{"formula": "freestanding HfO2 membrane with (101) faces and 3 cation layers, derived from the tetragonal P42/nmc polymorph", "case": "H2O adsorbed on both surfaces at 4 per 45 Å² each, indexed to lattice parameters 3.6, 3.6 and 5.2 Å", "xc": "r2SCAN+rVV10", "remark": "not checked against measurements", "energy of the crystal that it was cut from relative to the bulk monoclinic (P21/c) phase [meV per cation]": 127.8}